Relaxed structures from a DFT study of an O vacancy near the interface of HfO2/SiO2 on Si0.5Ge0.5(001) strained to Si

They can include metastable forms and reference structures, such as a clean host or a free molecule. Learned potentials proposed many of the starting structures, and made any amorphous part.

A reaction's end (Ge40H6Hf33O130Si82), relaxed in r2SCAN:
291
Lattice="10.8885 0 0 0 10.8885 0 1.0953 -0.3708 38.3968" pbc="T T T"
O 2.857 2.703 0.002
O 8.323 8.08 0.058
Si 4.039 3.822 0.171
Si 1.975 7.013 0.246
Si 9.467 9.233 0.154
Si 4.046 9.393 0.239
Si 1.6 1.701 0.268
Si 7.489 1.768 0.431
Si 9.124 3.572 0.445
Si 7.219 6.928 0.354
Si 0.21 8.064 1.447
Si 2.836 0.048 1.497
Si 5.65 2.705 1.549
Ge 5.608 8.178 1.544
Si 8.476 0 1.578
Si 3.026 5.444 1.583
Ge 0.079 2.747 1.684
Si 8.312 5.365 1.686
Si 4.259 1.332 2.915
Si 9.769 6.74 2.942
Ge 1.55 9.468 2.893
Ge 1.559 4.145 2.987
Ge 4.323 6.788 3.038
Ge 7.024 9.553 2.955
Ge 9.758 1.266 3.118
Ge 6.937 4.039 3.073
Si 2.922 2.691 4.314
Si 8.393 8.117 4.303
Si 5.588 -0.027 4.351
Si 8.364 2.681 4.428
Si 0.175 5.438 4.416
Si 2.929 8.171 4.364
Ge 5.639 5.429 4.506
Ge 0.263 10.783 4.463
Ge 6.986 1.3 5.769
Ge 1.625 1.352 5.815
Ge 4.197 4.032 5.811
Si 9.731 4.042 5.799
Ge 1.579 6.79 5.766
Ge 7.076 6.819 5.832
Ge 9.684 9.441 5.803
Si 4.282 9.496 5.783
Si 2.966 -0.04 7.204
Si 8.361 -0.036 7.181
Ge 5.624 2.676 7.196
Si 11.067 2.674 7.194
Si 2.907 5.444 7.203
Si 8.404 5.392 7.206
Si 5.627 8.14 7.197
Ge 11.081 8.098 7.227
Si 9.709 1.303 8.574
Ge 1.565 4.051 8.581
Ge 7.012 4.05 8.608
Si 4.285 6.758 8.586
Ge 1.578 9.499 8.608
Ge 7.035 9.479 8.594
Ge 4.283 1.319 8.65
Ge 9.712 6.733 8.666
Si 11.02 -0.073 9.97
Si 8.357 2.635 9.98
Si 2.953 2.747 10.004
Si 5.607 5.39 9.992
Si 2.955 8.112 9.978
Si 8.376 8.139 10.041
Ge 5.7 -0.037 10.053
Ge 11.089 5.356 10.083
Ge 1.551 1.316 11.253
Ge 9.638 3.973 11.446
Si 4.315 4.051 11.449
Ge 6.988 6.738 11.383
Ge 1.606 6.785 11.428
Ge 4.298 9.466 11.409
Si 9.711 9.484 11.45
Ge 7.069 1.328 11.52
Si 2.931 0.038 12.659
Ge 11.047 2.527 12.77
Si 2.975 5.426 12.82
Si 8.312 5.396 12.821
Si 11.088 8.134 12.804
Si 8.392 -0.104 12.939
Si 5.637 2.679 12.88
Ge 5.67 8.106 12.877
Ge 1.564 3.984 14.039
Si 9.715 6.758 14.141
Ge 1.634 9.559 14.053
Si 4.255 1.263 14.172
Ge 6.992 4.03 14.319
Ge 4.222 6.803 14.338
Ge 9.825 1.129 14.39
Ge 7.039 9.455 14.421
Si 10.913 5.167 15.342
Si 2.651 2.435 15.426
Si 8.741 2.899 15.519
Si 3.324 8.728 15.496
Si 5.094 10.375 15.488
Si 5.846 5.707 15.615
Si 8.249 7.779 15.698
Si 0.648 0.001 15.751
O 1.635 1.302 16.035
O 9.828 4.06 15.961
O 7.072 6.701 16.011
H 0.772 5.834 16.428
O 3.103 3.293 16.739
H 5.347 -0.056 16.886
O 8.168 2.212 16.901
O 5.097 5.474 17.044
O 2.578 8.698 16.986
O 8.886 8.051 17.183
H 8.97 0.5 17.559
Si 1.304 9.525 17.657
O 9.58 -0.102 18.003
O 6.469 3.647 18.21
Si 2.605 3.438 18.275
O 10.119 6.017 18.326
O 11.204 8.421 18.334
Si 7.855 2.84 18.367
O 1.079 4.034 18.358
Si 9.815 7.609 18.438
Si 5.3 4.739 18.453
O 9.227 3.599 18.808
H 9.538 0.129 18.939
O 1.918 10.393 18.902
O 2.695 1.999 18.974
O 3.814 4.305 18.955
Si 10.539 4.584 18.959
O 7.45 1.65 19.363
O 5.943 5.657 19.622
Si 2.046 0.819 19.838
O 9.063 7.861 19.893
O 11.432 1.335 20.227
O 6.645 10.191 20.325
O 10.771 4.783 20.537
Si 7.504 0.659 20.624
O 9.111 0.354 20.786
Si 6.403 5.256 21.127
O 2.888 0.586 21.198
Si 10.39 1.113 21.415
O 7.851 4.6 21.383
Si 9.223 8.068 21.5
Hf 6.006 8.873 21.632
O 5.306 4.215 21.755
O 6.398 6.729 21.832
O 10.397 9.019 21.889
O 7.07 1.313 22.018
O 3.271 5.81 21.982
Hf 9.745 4.542 22.14
O 4.162 8.288 22.206
O 10.04 2.493 22.253
O 7.879 8.645 22.332
O 9.333 6.651 22.352
O 2.879 3.186 22.482
Si 3.908 4.417 22.508
O 1.564 7.744 22.479
O 11.026 0.337 22.684
Si 3.03 7.236 22.692
O 5.403 10.337 22.912
Hf 3.159 1.078 23.102
Hf 0.704 9.281 23.449
O 11.319 4.876 23.465
Hf 7.608 6.701 23.638
O 2.592 10.005 23.62
Hf 6.585 0.9 23.898
O 4.908 2.006 23.928
O 1.605 1.861 24.051
O 6.498 5.071 24.129
O 3.858 4.655 24.165
Hf 10.447 1.589 24.312
O 8.884 4.925 24.254
O 8.424 2.027 24.352
O 3.368 7.258 24.368
O 5.905 7.672 24.358
Hf 1.868 3.876 24.492
Hf 4.451 9.242 24.456
O 11.483 7.872 24.985
Hf 10.454 6.077 25.061
O 8.756 7.501 25.103
O 10.658 10.642 25.069
O 6.237 10.185 25.23
Hf 7.524 3.663 25.329
Hf 5.065 5.973 25.298
O 3.735 0.374 25.392
O 11.022 3.131 25.585
O 1.405 5.524 25.79
O 6.595 1.717 25.886
Hf 4.558 2.24 26.062
O 2.734 3.055 26.218
O 5.61 4.058 26.234
Hf 2.18 7.357 26.334
O 3.74 8.809 26.359
O 6.727 6.306 26.639
O 3.786 6.063 26.826
O 9.808 6.03 26.931
O 8.622 9.806 26.852
Hf 6.832 -0.218 27.098
Hf 8.321 7.622 27.104
Hf 10.542 10.454 27.119
O 1.479 0.813 27.174
O 8.02 3.792 27.222
O 1.302 9.153 27.198
Hf 3.04 10.507 27.237
O 9.949 1.491 27.347
Hf 0.962 2.752 27.481
O 4.718 0.911 27.683
O 6.524 8.835 27.884
Hf 6.532 4.946 28.205
O 9.993 7.975 28.348
O 1.969 6.936 28.395
O 7.296 1.162 28.519
O 10.413 3.948 28.524
O 2.268 3.818 28.64
Hf 8.901 2.528 28.699
O 4.933 3.679 28.747
Hf 3.397 5.503 28.809
O 8.041 6.203 28.868
Hf 9.972 5.886 29.078
O 5.246 6.406 29.166
O 2.789 9.751 29.199
O 10.642 10.365 29.199
Hf 0.852 8.54 29.308
Hf 5.627 1.911 29.527
O 0.949 1.897 29.668
O 7.322 3.5 29.724
Hf 5.795 8.341 29.715
O 5.443 10.498 29.975
O 3.76 1.529 30.217
O 11.091 6.959 30.438
Hf 2.386 2.991 30.52
O 9.303 1.909 30.591
O 2.944 5.131 30.699
O 7.407 8.205 30.698
Hf 3.645 10.383 30.844
Hf 10.925 0.517 30.91
O 9.558 4.691 31.061
O 4.432 8.486 31.21
O 0.927 9.383 31.216
O 5.873 2.534 31.56
Hf 7.952 3.265 31.718
O 1.972 0.876 31.919
O 1.08 3.712 31.964
Si 10.599 4.521 32.277
Si 7.733 8.418 32.266
O 3.523 3.397 32.395
O 7.1 4.948 32.401
O 9.194 7.86 32.535
Hf 11.185 7.888 32.475
O 9.902 0.116 32.594
O 2.416 7.231 32.581
O 7.483 9.97 32.617
Si 4.855 2.619 32.839
Hf 2.536 5.202 32.777
O 7.823 1.722 32.943
O 11.256 5.83 32.945
O 3.236 9.852 33.014
O 6.524 7.609 33.089
Si 8.427 0.262 33.234
O 4.287 1.13 33.194
Si 2.772 0.49 33.306
O 4.748 5.959 33.26
Hf 4.077 7.966 33.286
O 9.787 3.588 33.37
Si 6.398 5.954 33.419
O 5.459 3.329 34.177
O 11.214 8.726 34.271
O 1.946 0.782 34.624
O 2.465 5.198 34.735
O 7.204 5.846 34.833
O 8.282 0.068 34.855
Si 10.005 3.431 35.036
O 3.439 7.614 35.141
O 11.529 2.877 35.384
O 3.506 2.539 35.65
O 8.807 2.508 35.567
O 9.668 4.913 35.568
O 9.279 7.462 35.577
Si 5.133 2.795 35.704
Si 10.778 8.131 35.701
O 6.215 1.563 35.826
Si 1.977 1.951 35.759
Si 8.514 6.049 35.789
Si 2.467 6.445 35.764
Si 7.828 1.239 35.871
O 11.847 6.968 36.048
O 5.468 3.778 36.964
O 10.84 9.196 36.957
O 1.89 1.237 37.211
O 2.889 5.86 37.222
O 7.911 5.935 37.292
O 8.163 0.766 37.368
H 5.753 9.569 37.395
H 10.692 3.616 37.506
O 4.023 7.902 38.214

A reaction's end (Ge40H6Hf33O130Si82), relaxed in r2SCAN:
291
Lattice="10.8885 0 0 0 10.8885 0 1.0953 -0.3708 38.3968" pbc="T T T"
O 2.815 2.754 0.007
O 8.273 8.138 0.049
Si 9.433 9.274 0.141
Si 4.006 3.862 0.169
Si 1.936 7.053 0.245
Si 3.991 9.446 0.23
Si 1.564 1.744 0.271
Si 7.182 6.973 0.342
Si 7.453 1.812 0.43
Si 9.077 3.627 0.435
Si 0.164 8.105 1.443
Si 2.789 0.096 1.503
Si 5.609 2.748 1.548
Ge 5.561 8.229 1.521
Si 8.441 0.047 1.569
Si 2.992 5.491 1.58
Ge 10.923 2.805 1.666
Si 8.266 5.417 1.685
Si 4.207 1.386 2.916
Si 9.716 6.798 2.942
Ge 1.491 9.522 2.892
Ge 6.97 9.608 2.937
Ge 1.507 4.204 2.975
Ge 4.275 6.852 3.026
Ge 9.707 1.335 3.101
Ge 6.882 4.098 3.068
Si 5.535 0.027 4.344
Si 2.862 2.751 4.305
Si 8.332 8.178 4.295
Ge 0.199 -0.034 4.448
Si 8.312 2.742 4.418
Si 11.012 5.496 4.409
Si 2.876 8.228 4.357
Ge 5.583 5.494 4.496
Ge 1.553 1.421 5.805
Ge 6.928 1.365 5.757
Ge 4.132 4.101 5.795
Si 9.67 4.108 5.791
Ge 1.522 6.851 5.76
Ge 7.011 6.888 5.825
Ge 9.611 9.526 5.785
Si 4.22 9.559 5.778
Si 2.89 0.029 7.184
Si 8.282 0.029 7.184
Si 10.997 2.744 7.193
Ge 5.564 2.75 7.171
Si 2.843 5.502 7.203
Si 8.341 5.464 7.192
Si 5.558 8.205 7.198
Ge 11.026 8.195 7.188
Ge 4.203 1.4 8.607
Si 9.63 1.375 8.568
Ge 1.492 4.12 8.589
Ge 6.936 4.129 8.591
Si 4.212 6.822 8.587
Ge 9.642 6.855 8.609
Ge 1.514 9.572 8.604
Ge 6.94 9.558 8.61
Ge 5.556 0.038 10.043
Si 10.942 -0.004 9.959
Si 8.264 2.71 9.963
Si 2.896 2.805 9.996
Si 5.538 5.464 9.994
Ge 11.022 5.511 10.021
Si 2.886 8.181 9.982
Si 8.307 8.213 10.03
Ge 1.507 1.351 11.237
Ge 9.547 4.15 11.324
Si 4.239 4.129 11.45
Ge 6.917 6.826 11.383
Ge 1.529 6.884 11.448
Si 9.632 9.56 11.444
Ge 6.918 1.409 11.477
Ge 4.198 9.523 11.453
Ge 11.034 2.783 12.555
Si 2.769 0.021 12.739
Si 2.932 5.534 12.825
Si 8.222 5.461 12.809
Si 10.998 8.219 12.841
Si 8.243 -0.02 12.853
Si 5.519 2.745 12.905
Ge 5.649 8.209 12.909
Ge 9.661 1.467 13.969
Ge 1.519 4.082 14.012
Si 9.625 6.813 14.135
Si 4.129 1.277 14.166
Ge 6.878 4.132 14.334
Ge 1.457 9.596 14.269
Ge 4.19 6.903 14.356
Ge 7.022 9.55 14.496
Si 10.853 5.235 15.314
Si 11.074 0.349 15.421
Si 2.497 2.441 15.377
Si 8.666 3.002 15.432
Si 5.019 10.445 15.524
Si 3.282 8.747 15.61
Si 5.801 5.799 15.675
Si 8.254 7.823 15.783
O 1.311 1.445 15.928
O 9.767 4.128 15.924
O 7.007 6.815 16.109
H 0.727 5.883 16.403
O 10.067 -0.135 16.633
H 9.297 0.441 16.742
O 3.068 3.179 16.709
O 8.264 2.144 16.79
H 5.254 0.057 16.912
O 5.101 5.388 17.087
O 9.015 7.983 17.24
O 2.805 8.437 17.184
H 1.223 10.304 17.203
O 6.573 3.533 18.136
Si 1.672 9.236 18.063
Si 7.948 2.697 18.295
Si 2.657 3.213 18.273
O 10.2 5.882 18.336
O 1.156 3.86 18.424
Si 5.364 4.567 18.445
Si 9.927 7.474 18.492
O 11.353 8.248 18.504
O 2.741 1.704 18.846
O 9.311 3.45 18.78
O 3.913 4.018 18.949
Si 10.609 4.441 18.973
O 7.543 1.492 19.271
O 2.305 9.995 19.358
O 5.981 5.475 19.635
Si 2.251 0.63 19.945
O 9.141 7.73 19.92
O 0.714 1.094 20.245
O 6.745 10.077 20.305
O 10.809 4.675 20.549
Si 7.614 0.55 20.578
O 9.209 0.25 20.761
Si 6.452 5.145 21.149
O 3.131 0.652 21.286
Si 10.493 0.979 21.389
O 7.904 4.5 21.417
Si 9.302 7.968 21.521
Hf 6.086 8.795 21.631
O 5.361 4.12 21.81
O 6.454 6.637 21.817
O 10.464 8.933 21.907
O 7.156 1.22 21.967
O 3.356 5.754 22.003
O 10.146 2.386 22.204
Hf 9.799 4.431 22.16
O 4.234 8.236 22.219
O 7.952 8.543 22.339
O 9.409 6.555 22.374
O 1.639 7.682 22.485
O 2.911 3.155 22.56
Si 3.969 4.362 22.561
O 11.106 0.249 22.701
Si 3.106 7.181 22.705
O 5.513 10.261 22.912
Hf 3.236 1.05 23.204
O 11.365 4.805 23.48
Hf 0.777 9.215 23.46
Hf 7.671 6.628 23.634
O 2.666 9.948 23.633
Hf 6.664 0.858 23.865
O 5 1.977 23.938
O 1.643 1.811 24.091
O 3.917 4.613 24.212
O 6.551 5.016 24.153
Hf 10.506 1.528 24.298
O 8.483 1.994 24.319
O 8.938 4.86 24.271
O 3.436 7.21 24.38
O 5.974 7.618 24.355
Hf 4.531 9.187 24.447
Hf 1.916 3.83 24.522
O 11.537 7.819 24.994
Hf 10.503 6.024 25.067
O 8.804 7.442 25.104
O 10.7 10.594 25.079
O 6.287 10.16 25.232
Hf 7.583 3.612 25.344
Hf 5.127 5.938 25.32
O 3.786 0.362 25.385
O 11.061 3.079 25.601
O 1.455 5.482 25.806
O 6.672 1.676 25.887
Hf 4.632 2.214 26.083
O 2.795 3.003 26.24
O 5.673 4.024 26.263
Hf 2.235 7.319 26.343
O 3.792 8.782 26.352
O 6.77 6.281 26.661
O 3.838 6.031 26.841
O 9.854 5.991 26.937
O 8.669 9.761 26.854
Hf 6.888 -0.244 27.096
Hf 8.37 7.584 27.107
Hf 10.587 10.412 27.127
O 1.52 0.771 27.179
O 8.071 3.761 27.239
O 1.354 9.117 27.198
Hf 3.088 10.475 27.229
O 9.985 1.446 27.368
Hf 1.002 2.709 27.493
O 4.769 0.876 27.686
O 6.555 8.818 27.891
Hf 6.578 4.913 28.222
O 10.048 7.945 28.341
O 2.017 6.903 28.402
O 7.334 1.13 28.534
O 10.457 3.913 28.536
O 2.304 3.788 28.65
Hf 8.942 2.495 28.712
O 4.972 3.651 28.761
Hf 3.444 5.465 28.821
O 8.091 6.175 28.876
Hf 10.02 5.854 29.081
O 5.291 6.378 29.183
O 2.838 9.723 29.192
O 10.683 10.33 29.209
Hf 0.903 8.51 29.31
Hf 5.663 1.874 29.543
O 0.981 1.864 29.673
O 7.358 3.468 29.735
Hf 5.819 8.324 29.716
O 5.473 10.489 30.002
O 3.786 1.509 30.221
O 11.13 6.938 30.443
Hf 2.41 2.967 30.53
O 9.34 1.885 30.607
O 2.969 5.11 30.707
O 7.434 8.197 30.693
Hf 3.665 10.365 30.849
Hf 10.955 0.489 30.917
O 9.586 4.675 31.058
O 4.452 8.468 31.213
O 0.979 9.362 31.219
O 5.897 2.517 31.571
Hf 7.982 3.248 31.725
O 2 0.862 31.925
O 1.101 3.695 31.972
Si 10.622 4.509 32.277
Si 7.757 8.399 32.263
O 3.541 3.378 32.401
O 7.118 4.93 32.398
O 9.218 7.836 32.528
Hf 11.21 7.873 32.473
O 9.927 0.088 32.603
O 2.436 7.217 32.586
O 7.509 9.947 32.632
Si 4.876 2.607 32.845
Hf 2.558 5.188 32.783
O 7.849 1.701 32.945
O 11.278 5.816 32.949
O 3.263 9.841 33.024
O 6.542 7.589 33.078
Si 8.451 0.242 33.243
O 4.31 1.121 33.215
Si 2.797 0.479 33.316
O 4.762 5.944 33.259
Hf 4.099 7.954 33.284
O 9.795 3.585 33.367
Si 6.412 5.936 33.411
O 5.469 3.334 34.18
O 11.224 8.728 34.262
O 1.957 0.778 34.625
O 2.475 5.198 34.743
O 7.212 5.837 34.829
O 8.292 0.067 34.867
Si 10.006 3.434 35.033
O 3.454 7.612 35.14
O 11.529 2.879 35.379
O 3.506 2.542 35.648
O 8.803 2.516 35.562
O 9.672 4.919 35.563
O 9.284 7.468 35.567
Si 5.132 2.803 35.703
Si 10.78 8.141 35.692
O 6.212 1.57 35.825
Si 1.977 1.954 35.753
Si 8.518 6.055 35.782
Si 2.471 6.452 35.762
Si 7.825 1.247 35.867
O 11.852 6.982 36.045
O 10.829 9.214 36.944
O 5.456 3.792 36.962
O 1.873 1.252 37.209
O 2.88 5.88 37.23
O 7.907 5.955 37.284
O 8.146 0.79 37.372
H 5.685 9.63 37.383
H 10.64 3.673 37.496
O 3.961 7.959 38.211

A reaction's end (Ge40H6Hf33O130Si82), relaxed in r2SCAN:
291
Lattice="10.8885 0 0 0 10.8885 0 1.0953 -0.3708 38.3968" pbc="T T T"
O 2.807 2.763 -0.002
O 8.265 8.146 0.04
Si 9.426 9.281 0.136
Si 3.999 3.87 0.164
Si 1.928 7.06 0.242
Si 3.982 9.452 0.22
Si 1.558 1.752 0.266
Si 7.175 6.98 0.336
Si 7.446 1.819 0.425
Si 9.069 3.634 0.427
Si 0.156 8.112 1.436
Si 2.783 0.103 1.494
Si 5.602 2.755 1.541
Ge 5.553 8.237 1.512
Si 8.434 0.055 1.563
Si 2.985 5.499 1.575
Ge 10.915 2.814 1.657
Si 8.26 5.425 1.677
Si 4.199 1.394 2.908
Si 9.707 6.805 2.935
Ge 1.484 9.53 2.882
Ge 6.961 9.616 2.929
Ge 1.498 4.213 2.968
Ge 4.268 6.861 3.019
Ge 9.699 1.344 3.093
Ge 6.875 4.106 3.06
Si 5.527 0.036 4.335
Si 2.853 2.759 4.296
Si 2.868 8.237 4.348
Si 8.323 8.186 4.286
Ge 0.192 -0.026 4.437
Si 8.303 2.751 4.409
Si 11.003 5.504 4.401
Ge 5.575 5.503 4.488
Ge 6.919 1.375 5.746
Ge 1.513 6.861 5.75
Ge 1.542 1.43 5.794
Ge 4.123 4.11 5.783
Si 9.66 4.117 5.782
Ge 7.002 6.897 5.817
Ge 9.603 9.536 5.772
Si 4.21 9.569 5.768
Si 2.88 0.04 7.174
Si 8.274 0.039 7.171
Ge 5.555 2.76 7.16
Si 10.986 2.751 7.183
Si 2.833 5.511 7.189
Si 8.331 5.473 7.183
Si 5.548 8.214 7.187
Ge 11.015 8.205 7.178
Ge 4.194 1.411 8.595
Si 9.615 1.385 8.559
Ge 1.483 4.129 8.573
Ge 6.925 4.14 8.582
Si 4.202 6.83 8.574
Ge 9.631 6.866 8.599
Ge 1.503 9.584 8.592
Ge 6.934 9.567 8.595
Si 10.928 0.006 9.946
Ge 5.553 0.049 10.025
Si 8.248 2.719 9.955
Si 2.889 2.819 9.982
Si 5.528 5.476 9.985
Ge 11.012 5.518 10.003
Si 2.876 8.191 9.966
Si 8.293 8.222 10.02
Ge 1.494 1.369 11.213
Ge 9.534 4.165 11.307
Si 4.228 4.144 11.442
Ge 6.902 6.836 11.38
Ge 1.519 6.891 11.427
Ge 4.202 9.527 11.429
Si 9.612 9.572 11.431
Ge 6.898 1.421 11.473
Ge 11.014 2.792 12.533
Si 2.772 0.031 12.691
Si 8.229 -0.003 12.845
Si 8.206 5.465 12.801
Si 2.93 5.559 12.814
Si 10.977 8.217 12.814
Si 5.501 2.761 12.905
Ge 5.637 8.22 12.912
Ge 9.671 1.461 13.951
Ge 1.499 4.112 13.973
Si 4.094 1.286 14.148
Si 9.605 6.822 14.126
Ge 1.466 9.597 14.196
Ge 6.88 4.13 14.337
Ge 4.182 6.916 14.373
Ge 7.007 9.566 14.499
Si 2.433 2.453 15.33
Si 10.838 5.243 15.298
Si 11.05 0.266 15.385
Si 8.678 2.982 15.426
Si 4.995 10.466 15.516
Si 3.249 8.778 15.6
Si 5.799 5.796 15.685
Si 8.241 7.826 15.785
O 1.2 1.5 15.86
O 9.767 4.129 15.911
O 7.003 6.814 16.142
H 9.963 10.583 16.218
H 0.719 5.889 16.385
O 3.022 3.136 16.69
O 8.268 2.147 16.779
H 5.219 0.084 16.904
O 5.081 5.37 17.09
O 9.045 8.002 17.23
O 2.733 8.515 17.176
O 1.023 10.524 17.416
H 1.518 0.462 17.511
O 6.589 3.537 18.127
Si 1.666 9.233 18.174
Si 7.955 2.678 18.278
Si 2.646 3.165 18.258
O 10.199 5.864 18.327
O 1.157 3.826 18.443
Si 5.36 4.536 18.44
Si 9.924 7.454 18.495
O 11.355 8.225 18.548
O 2.693 1.621 18.793
O 9.318 3.426 18.788
O 3.921 3.933 18.934
Si 10.606 4.424 18.974
O 7.521 1.497 19.275
O 2.375 9.931 19.465
O 5.945 5.451 19.641
O 9.127 7.706 19.917
Si 2.297 0.595 19.997
O 0.765 1.056 20.305
O 6.755 10.07 20.304
O 10.807 4.678 20.548
Si 7.622 0.548 20.569
O 9.224 0.259 20.725
Si 6.446 5.137 21.149
O 3.219 0.69 21.296
Si 10.492 0.97 21.401
O 7.902 4.499 21.415
Si 9.306 7.957 21.516
Hf 6.093 8.794 21.632
O 5.364 4.111 21.827
O 6.455 6.634 21.81
O 10.477 8.919 21.883
O 7.182 1.2 21.974
O 3.365 5.752 22.004
O 10.152 2.383 22.203
Hf 9.797 4.425 22.158
O 4.238 8.237 22.223
O 7.96 8.538 22.338
O 9.414 6.55 22.377
O 1.644 7.677 22.483
O 2.911 3.157 22.577
Si 3.973 4.361 22.573
O 11.059 0.229 22.726
Si 3.112 7.179 22.705
O 5.521 10.258 22.914
Hf 3.248 1.058 23.231
O 11.363 4.801 23.481
Hf 0.775 9.207 23.457
Hf 7.672 6.624 23.63
O 2.66 9.953 23.622
Hf 6.67 0.855 23.869
O 5.011 1.983 23.948
O 1.632 1.806 24.085
O 3.916 4.617 24.221
O 6.55 5.017 24.154
Hf 10.5 1.52 24.315
O 8.483 1.995 24.323
O 8.937 4.856 24.27
O 3.437 7.21 24.38
O 5.976 7.619 24.352
Hf 4.532 9.184 24.441
Hf 1.912 3.827 24.525
O 11.536 7.816 24.991
Hf 10.502 6.021 25.066
O 8.802 7.437 25.102
O 10.703 10.587 25.094
O 6.283 10.159 25.236
Hf 7.582 3.612 25.345
Hf 5.13 5.942 25.322
O 3.783 0.367 25.379
O 11.062 3.079 25.608
O 1.455 5.481 25.805
O 6.676 1.673 25.896
Hf 4.638 2.216 26.096
O 2.796 2.995 26.238
O 5.675 4.025 26.264
Hf 2.234 7.318 26.342
O 3.79 8.783 26.345
O 6.77 6.281 26.663
O 3.838 6.033 26.841
O 9.854 5.99 26.936
O 8.664 9.757 26.856
Hf 6.883 -0.246 27.101
Hf 8.369 7.583 27.107
Hf 10.583 10.404 27.135
O 1.518 0.767 27.183
O 8.072 3.761 27.239
O 1.354 9.113 27.199
Hf 3.086 10.473 27.227
O 9.983 1.442 27.368
Hf 1.002 2.705 27.497
O 4.771 0.866 27.686
O 6.549 8.814 27.892
Hf 6.579 4.91 28.224
O 10.05 7.948 28.338
O 2.017 6.9 28.402
O 7.335 1.126 28.539
O 10.457 3.911 28.536
O 2.306 3.785 28.648
Hf 8.942 2.493 28.712
O 4.973 3.64 28.752
Hf 3.443 5.464 28.819
O 8.092 6.175 28.875
Hf 10.021 5.852 29.079
O 5.291 6.371 29.184
O 2.839 9.721 29.188
O 10.683 10.328 29.216
Hf 0.905 8.508 29.312
Hf 5.664 1.869 29.548
O 0.98 1.863 29.672
O 7.358 3.467 29.734
Hf 5.816 8.32 29.717
O 5.472 10.487 30.006
O 3.785 1.507 30.219
O 11.13 6.938 30.441
Hf 2.41 2.966 30.531
O 9.342 1.887 30.608
O 2.969 5.108 30.705
O 7.432 8.196 30.691
Hf 3.663 10.363 30.848
Hf 10.955 0.49 30.921
O 9.585 4.677 31.053
O 4.447 8.465 31.21
O 0.984 9.361 31.22
O 5.895 2.519 31.57
Hf 7.982 3.249 31.725
O 2 0.863 31.924
O 1.099 3.695 31.97
Si 10.621 4.511 32.274
Si 7.756 8.398 32.261
O 3.538 3.377 32.4
O 7.116 4.932 32.393
O 9.216 7.836 32.524
Hf 11.21 7.873 32.474
O 9.925 0.088 32.603
O 2.435 7.217 32.584
O 7.507 9.946 32.629
Si 4.874 2.609 32.844
Hf 2.557 5.188 32.782
O 7.846 1.7 32.94
O 11.277 5.817 32.947
O 3.263 9.842 33.022
O 6.539 7.589 33.074
Si 8.448 0.242 33.242
O 4.31 1.121 33.214
Si 2.797 0.48 33.315
O 4.759 5.944 33.256
Hf 4.097 7.954 33.284
O 9.789 3.587 33.361
Si 6.409 5.936 33.407
O 5.468 3.338 34.177
O 11.221 8.732 34.259
O 1.954 0.779 34.621
O 2.472 5.2 34.741
O 7.209 5.837 34.824
O 8.285 0.068 34.864
Si 10.001 3.436 35.029
O 3.45 7.612 35.137
O 11.524 2.881 35.37
O 3.501 2.547 35.641
O 8.797 2.518 35.555
O 9.669 4.921 35.557
O 9.28 7.471 35.56
Si 1.972 1.957 35.748
Si 5.127 2.808 35.701
Si 10.776 8.145 35.689
O 6.206 1.573 35.821
Si 8.515 6.058 35.778
Si 2.466 6.454 35.761
Si 7.819 1.25 35.864
O 11.847 6.985 36.039
O 10.824 9.219 36.938
O 5.451 3.799 36.956
O 1.868 1.256 37.203
O 2.873 5.882 37.228
O 7.902 5.959 37.278
O 8.14 0.794 37.368
H 5.674 9.634 37.371
H 10.63 3.678 37.487
O 3.951 7.965 38.202
